Computed values

At the RPBE//rev-vdW-DF2 level, the reaction SiH3Cl* → SiH2Cl* + H* on Si-terminated TaSi2(10-12) precovered with 9.2 Cl per nm² (1.53 nm² cell) (remark: the layer has a lower arrangement that the search missed; the barrier may be too high, as the path starts above the reactants' lowest state; the surface itself rearranges; counts from the reactant's rearranged layer; the top may be too high, as its layer is in a higher form than the reactant's; may include a further rebuilding of the surface; the layer is metastable; it binds differently on the clean surface) shows a ΔE_a,app (covered − clean), with gas-phase reference states of 2.80 eV. At the RPBE//rev-vdW-DF2 level, the step CH3OH* → CH2OH* + H* on TMM-precovered Ru(0001) (2.9 TMM/nm²) (1.02 nm² cell, tmm: trimethylenemethane) (remark: it binds differently on the clean surface) shows a ΔE_a,app (covered − clean), with gas-phase reference states of 1.16 eV. According to optB88-vdW//rev-vdW-DF2, the reaction Ir(EtCp)(cod)* → Ir(cod)* + (EtCp)* on Ir(211) precovered with 7.7 NH per nm² (1.82 nm² cell, cod: 1,5-cyclooctadiene) (remark: the same calculation in rev-vdW-DF2 missed its lab check on clean surfaces' barriers; the saddle has no imaginary mode on a rigid slab; the clean surface was searched harder than the layer; DFT didn't follow the whole path; it binds differently on the clean surface) has a ΔE_a,app (covered − clean), with gas-phase reference states of 3.43 eV.